Calculated properties

Au4Mg3 (Immm) was studied in HSE06, where its calculated band-gap energy equals 0.00 eV.
ZnSiO3 (No. 72) (-2% uniaxial strain along [001]) was studied in PBEsol, where its lowest ω_opt(Γ) (< 0 if imaginary) equals -31.49 cm⁻¹, its relative permittivity εr (electronic contribution, averaged over directions) equals 2.702 and its directionally averaged long-wavelength refractive index equals 1.644. In experiments on unstrained ZnSiO3 (amorphous), the refractive index is 1.65 (at 589 nm).
Within N12, Hg4SSe2Te (No. 160) (+0.75% biaxial strain in the (10-10) plane) is found to have a calculated band-gap energy of 0.00 eV.
Within SevenNet-0 (machine-learned potential), RuHf3Sr4O12 (No. 123) (remark: without LO-TO splitting) is found to have a highest Γ-point phonon frequency of 758 cm⁻¹.
CdNaF3 (No. 161) was studied in vdW-DF3-opt2, where its formation enthalpy equals -2.52 eV per atom.
Within HSE06, OsNa2Cl6 (No. 148) (remark: doubtful) is found to have a calculated band-gap energy of 1.50 eV.
Cu2Fe3Rh2Ir (No. 69) was studied in PBEsol, where its calculated band-gap energy equals 0.00 eV.
FeIr4In3 (P4/mmm) was studied in HSE06, where its net spin moment equals 0.58 μB per atom.
Ta4IrCd3 (Pmmm) was studied in LDA, where its density of states N(E) averaged over approximately EF ± 0.2 eV equals 0.597 states/eV per atom.
Within r2SCAN, BiPtTlO6 (No. 149) is found to have a unit-cell parameter a of 5.433 Å, a c of 4.663 Å, a density of 9.814 g/cm³, a mean NN distance of 2.050 Å, a minimum distance from Bi to its nearest neighbors of 2.133 Å and a longest Bi–X distance (X = first-shell neighbor) of 2.133 Å.
Within vdW-DF-C09, TaScCa2O6 (No. 123) is found to have a calculated Eg^dir of 1.960 eV.
Within r2SCAN, Ni2CoNb3Si3 (No. 156) is found to have a unit-cell parameter a of 3.817 Å, a c of 10.66 Å, a density of 6.659 g/cm³, a mean NN distance of 2.370 Å, a minimum distance from Co to its nearest neighbors of 2.326 Å and a longest Co–X distance (X = first-shell neighbor) of 2.479 Å.